Task: estimate the PBEsol result for rhombohedral CdAl₄Sb₄Te (R3m).
Answer: formation energy from the elements -0.2 eV per atom

Q: What does PET-OMat-S+D3(BJ) (machine-learned potential) give for monoclinic InAl₆P₄Sb₃ (Cm)?
A: The formation energy from the elements is -0.3 eV per atom.

Task: estimate the PBEsol result for orthorhombic MnCoIrSn (Pmmm).
Answer: formation energy from the elements 0.0 eV per atom

Q: What does r²SCAN give for hexagonal Ti₆AgGe (P-6m2)?
A: The formation energy from the elements is -0.2 eV per atom.

Q: What does PET-MAD-S 1.6 (machine-learned potential) give for rhombohedral Ga₇P₅Sb₂ (R3m)?
A: The formation energy from the elements is -0.4 eV per atom.

Task: estimate the rMS-RPBEl result for hexagonal BaSrAu₄ (P6/mmm) (remark: doubtful: it includes the strain energy of another functional's geometry).
Answer: formation energy from the elements -0.7 eV per atom

Task: estimate the LDA result for rhombohedral Sn₃SbO₄F₃ (R3) (remark: doubtful: it includes the strain energy of another functional's geometry).
Answer: formation energy from the elements -1.9 eV per atom

Task: estimate the PBEsol result for Zr6CO5 (P4/mmm).
Answer: formation energy from the elements -2.3 eV per atom

Task: estimate the PET-OMAD-S (machine-learned potential) result for Ti2ZnSb3 (P-4m2).
Answer: formation energy from the elements -0.4 eV per atom

Q: What does SevenNet-0 (machine-learned potential) give for trigonal RbCsZn₂P₂ (P-3m1)?
A: The formation energy from the elements is -0.4 eV per atom.

Task: estimate the r²SCAN result for monoclinic InGa₂AlAs₄ (Cm).
Answer: formation energy from the elements -0.5 eV per atom

Task: estimate the PET-OMAD-S (machine-learned potential) result for orthorhombic Y₂AsSe (Pmmn).
Answer: formation energy from the elements -1.8 eV per atom

Q: What does HSE06 give for tetragonal TaNb₂N₃ (P4/mmm)?
A: The formation energy from the elements is -0.7 eV per atom.

Q: What does SevenNet-l3i5 (machine-learned potential) give for Cs2LaBiS4 (P2/m)?
A: The formation energy from the elements is -1.3 eV per atom.

Q: What does LDA give for β-TaNO (P2₁/c) (remark: doubtful: it includes the strain energy of another functional's geometry)?
A: The formation energy from the elements is -2.3 eV per atom.

Q: What does HSE06 give for V4Rh (I4/m)?
A: The formation energy from the elements is -0.4 eV per atom.

Q: What does r²SCAN give for orthorhombic PbPdPt₂O₆ (Cmmm)?
A: The formation energy from the elements is -0.7 eV per atom.

Q: What does PBEsol give for orthorhombic Ga₃AlAs₃Sb (Amm2)?
A: The formation energy from the elements is -0.3 eV per atom.

Q: What does r²SCAN+D3(BJ) give for ScSbSeTe2 (C2/m)?
A: The formation energy from the elements is -0.9 eV per atom.

Task: estimate the LAK result for tetragonal V₅Al (P4/mmm) (remark: doubtful: it includes the strain energy of another functional's geometry).
Answer: formation energy from the elements -0.1 eV per atom

Task: estimate the HSE06 result for hexagonal Y₃NiAl₃Ge₂ (P-62m) (remark: doubtful: it includes the strain energy of another functional's geometry).
Answer: formation energy from the elements -0.8 eV per atom

Task: estimate the WC result for tetragonal Ti₄Ni₄In₂BiSb (I-4).
Answer: formation energy from the elements -0.4 eV per atom

Task: estimate the r²SCAN+rVV10 result for tetragonal Rb₂MoF₄Br₂ (I4/mmm).
Answer: formation energy from the elements -2.5 eV per atom

Q: What does LDA give for orthorhombic TiIrSi₂ (Pmc2₁)?
A: The formation energy from the elements is -0.6 eV per atom.

Q: What does PET-OMAD-S (machine-learned potential) give for trigonal Al₆NP₄As (P3m1)?
A: The formation energy from the elements is -0.5 eV per atom.

Task: estimate the HSE06 result for tetragonal Ca₂HfSe₄ (I4/mmm).
Answer: formation energy from the elements -1.6 eV per atom

Q: What does PET-MAD-S 1.6 (machine-learned potential) give for tetragonal Al₂AsBi (I-42d)?
A: The formation energy from the elements is -0.3 eV per atom.

Task: estimate the SCAN result for triclinic Zn₆S₂Te₃Se (P1) (remark: doubtful: it includes the strain energy of another functional's geometry).
Answer: formation energy from the elements -0.7 eV per atom

Task: estimate the PBEsol result for cubic Sr₅Mg₃Ge₄ (P-43m).
Answer: formation energy from the elements -0.4 eV per atom

Q: What does PBEsol give for monoclinic Lu₂Ge₂O₇ (C2/m)?
A: The formation energy from the elements is -2.6 eV per atom.

Task: estimate the AM05 result for tetragonal Mn₂InSn (P4/mmm) (remark: not the ground state; doubtful: it includes the strain energy of another functional's geometry).
Answer: formation energy from the elements 0.3 eV per atom

Task: estimate the PBEsol result for tetragonal Au₄In₃ (I4/mmm).
Answer: formation energy from the elements -0.1 eV per atom